Simulation summary

According to DFT-r2SCAN, Zn3Au2La (P6/mmm) has an EFG tensor eigenvalue Vzz for Au of -17.0 ×10²¹ V/m² and a η of the EFG at Au of 0.00.
At the DFT-r2SCAN level, Pd2IrTi3 (P4/mmm) shows an EFG tensor eigenvalue Vzz for Ir of 7.23 ×10²¹ V/m², a η of the EFG at Ir of 0.00, a magnitude of e²qQ/h at the Ir site of 143 MHz, a maximum iridium nuclear quadrupole resonance (NQR) frequency of 71.3 MHz and an EFG tensor eigenvalue Vzz for Pd of 0.19 ×10²¹ V/m².
At the r2SCAN+rVV10 level, Cs2K2HgAs2 (R-3m) shows an EFG tensor eigenvalue Vzz for Cs of 0.02 ×10²¹ V/m², a magnitude of e²qQ/h at the Cs site of 0.0017 MHz and a maximum cesium nuclear quadrupole resonance (NQR) frequency of 0.0004 MHz.
At the DFT-r2SCAN level, Al6AuSr2Si4 (R-3m) shows an EFG tensor eigenvalue Vzz for Au of -6.94 ×10²¹ V/m² and a η of the EFG at Au of 0.00.
According to DFT-r2SCAN, Hg3NaFr4F12 (Im-3m) has an EFG tensor eigenvalue Vzz for Hg of -11.1 ×10²¹ V/m², a η of the EFG at Hg of 0.00 and a magnitude of e²qQ/h at the Hg site of 104 MHz.
According to DFT-r2SCAN, Ir6RhSc (Fm-3m) has an EFG tensor eigenvalue Vzz for Ir of 6.26 ×10²¹ V/m², a η of the EFG at Ir of 0.95, a magnitude of e²qQ/h at the Ir site of 124 MHz and a maximum iridium nuclear quadrupole resonance (NQR) frequency of 70.4 MHz.
At the DFT-r2SCAN level, Pt2PdB (Cmcm) shows an EFG tensor eigenvalue Vzz for Pt of 8.37 ×10²¹ V/m² and a η of the EFG at Pt of 0.54.
According to DFT-r2SCAN, Sr4Pt3Au (Pmm2) has an EFG tensor eigenvalue Vzz for Au of 20.7 ×10²¹ V/m², a η of the EFG at Au of 0.39, a magnitude of e²qQ/h at the Au site of 274 MHz and a maximum gold nuclear quadrupole resonance (NQR) frequency of 141 MHz.
At the DFT-r2SCAN level, ScRhIrSn (I-4m2) shows an EFG tensor eigenvalue Vzz for Ir of 7.93 ×10²¹ V/m², a η of the EFG at Ir of 0.00, a magnitude of e²qQ/h at the Ir site of 157 MHz and a maximum iridium nuclear quadrupole resonance (NQR) frequency of 78.3 MHz.
At the DFT-r2SCAN level, PdIrZr4 (Cmmm) shows an EFG tensor eigenvalue Vzz for Ir of -15.2 ×10²¹ V/m², a η of the EFG at Ir of 0.05, a magnitude of e²qQ/h at the Ir site of 299 MHz and a maximum iridium nuclear quadrupole resonance (NQR) frequency of 150 MHz.
According to r2SCAN+rVV10, Y2LaP (R-3m) has an EFG tensor eigenvalue Vzz for La of -15.9 ×10²¹ V/m², a η of the EFG at La of 0.00, a magnitude of e²qQ/h at the La site of 79.2 MHz, a maximum lanthanum nuclear quadrupole resonance (NQR) frequency of 17.0 MHz, an EFG tensor eigenvalue Vzz for Y of -1.58 ×10²¹ V/m² and a η of the EFG at Y of 0.00.
According to DFT-r2SCAN, Cu6AuSi2 (C2/m) has an EFG tensor eigenvalue Vzz for Au of -25.4 ×10²¹ V/m², a η of the EFG at Au of 0.66, a magnitude of e²qQ/h at the Au site of 336 MHz and a maximum gold nuclear quadrupole resonance (NQR) frequency of 179 MHz.
According to DFT-r2SCAN, IrKTeO6 (Imma) has an EFG tensor eigenvalue Vzz for Ir of -30.5 ×10²¹ V/m² and a η of the EFG at Ir of 0.24.
According to r2SCAN+rVV10, HgCuAgGeSe4 (I-4) has an EFG tensor eigenvalue Vzz for Hg of 13.0 ×10²¹ V/m², a η of the EFG at Hg of 0.00, a magnitude of e²qQ/h at the Hg site of 122 MHz, a maximum mercury nuclear quadrupole resonance (NQR) frequency of 60.9 MHz and an EFG tensor eigenvalue Vzz for Ge of -0.17 ×10²¹ V/m².
At the DFT-r2SCAN level, Hg3Ho (P63/mmc) shows an EFG tensor eigenvalue Vzz for Hg of -13.7 ×10²¹ V/m², a η of the EFG at Hg of 0.99, a magnitude of e²qQ/h at the Hg site of 128 MHz and a maximum mercury nuclear quadrupole resonance (NQR) frequency of 73.7 MHz.
At the DFT-r2SCAN level, Zn6Pt3Sr2 (P-62m) shows an EFG tensor eigenvalue Vzz for Pt of -18.5 ×10²¹ V/m² and a η of the EFG at Pt of 0.39.
According to DFT-r2SCAN, Ir2Sc7S2 (Imm2) has an EFG tensor eigenvalue Vzz for Ir of -37.8 ×10²¹ V/m², a η of the EFG at Ir of 0.81, a magnitude of e²qQ/h at the Ir site of 746 MHz and a maximum iridium nuclear quadrupole resonance (NQR) frequency of 411 MHz.
According to DFT-r2SCAN, Zn5Pt2Y (Immm) has an EFG tensor eigenvalue Vzz for Pt of -14.6 ×10²¹ V/m² and a η of the EFG at Pt of 0.90.
According to DFT-r2SCAN, BaLaAu2Zn2 (P-3m1) has an EFG tensor eigenvalue Vzz for Au of 28.9 ×10²¹ V/m², a η of the EFG at Au of 0.00, a magnitude of e²qQ/h at the Au site of 383 MHz and a maximum gold nuclear quadrupole resonance (NQR) frequency of 191 MHz.
According to DFT-r2SCAN, PtMg2Sr2 (C2/c) has an EFG tensor eigenvalue Vzz for Pt of -7.56 ×10²¹ V/m² and a η of the EFG at Pt of 0.11.
According to DFT-r2SCAN, Sc8PtGa2 (C2/m) has an EFG tensor eigenvalue Vzz for Pt of -3.89 ×10²¹ V/m² and a η of the EFG at Pt of 0.33.
According to DFT-r2SCAN, Al3PtPd2Hf3 (P-6) has an EFG tensor eigenvalue Vzz for Pt of 9.57 ×10²¹ V/m² and a η of the EFG at Pt of 0.00.
At the DFT-r2SCAN level, Ca3CuAu (C2/m) shows an EFG tensor eigenvalue Vzz for Au of -14.0 ×10²¹ V/m² and a η of the EFG at Au of 0.20.
At the r2SCAN+rVV10 level, CoCeKSe3 (Cmcm) shows an EFG tensor eigenvalue Vzz for K of 0.40 ×10²¹ V/m², a η of the EFG at K of 0.16, a magnitude of e²qQ/h at the K site of 0.579 MHz, a maximum potassium nuclear quadrupole resonance (NQR) frequency of 0.291 MHz, an EFG tensor eigenvalue Vzz for Co of 0.87 ×10²¹ V/m² and a η of the EFG at Co of 0.15.